Simulation summary

[PBE+D3(BJ)] Ga₅Al₃Te₈ in P3m1: hole effective mass mh* harmonically averaged over directions = 0.217 m_0
[DFT (PBE)] InGaAl₂O₆ in R3, under biaxial strain of +1.6% in the (0001) plane, other dimensions fixed (remark: doubtful): hole effective mass mh* harmonically averaged over directions = 3.485 m_0, E_strain = 7.504 meV per atom
[DFT (r2SCAN)] MgZn₃O₄ in Pm, (010) in-plane biaxial strain of +1.5%: hole effective mass mh* harmonically averaged over directions = 0.766 m_0, E_strain = 3.876 meV per atom, mean in-plane normal stress in the tension-positive convention = 3.577 GPa
[DFT (PBEsol)] NaO in P-62m: hole effective mass mh* harmonically averaged over directions = 2.599 m_0
[DFT (PBEsol)] M'-YTaO₄ in P2/c, (001) in-plane biaxial strain of -2.4%: hole effective mass mh* harmonically averaged over directions = 1.820 m_0, E_strain = 13.69 meV per atom, mean in-plane normal stress in the tension-positive convention = -7.543 GPa
[DFT (PBEsol)] ScGaO₃ in R32: hole effective mass mh* harmonically averaged over directions = 2.843 m_0, E − E(R3c ordering) = 14.16 meV per atom
[DFT (PBEsol)] In₂AuCl₃ in P3̄m1: hole effective mass mh* harmonically averaged over directions = 0.552 m_0
[PBE+D3] SnGeSi₄N₈ in Pm: hole effective mass mh* harmonically averaged over directions = 1.387 m_0
[DFT (PBEsol)] HfZr₃S₈ in Pm: hole effective mass mh* harmonically averaged over directions = 0.512 m_0
[r2SCAN+rVV10] Ca₂ScVO₆ in I4/m (remark: doubtful): hole effective mass mh* harmonically averaged over directions = 2.192 m_0
[DFT (PBEsol)] In2Al2S5O in C2, +2% uniaxial strain along [100]: hole effective mass mh* harmonically averaged over directions = 1.057 m_0, E_strain = 2.036 meV per atom, uniaxial normal stress (compression negative) = 1.802 GPa
[DFT (LDA)] hexagonal Y₂O₂S, (112̄0) in-plane biaxial strain of +2%: hole effective mass mh* harmonically averaged over directions = 0.871 m_0